Calculations on orthorhombic CNdRu₂Si (Cmcm, no. 63) with DFT (PBE) (remark: 4f moments left out) yield a total magnetic moment per atom of 0.00 Bohr magnetons per atom.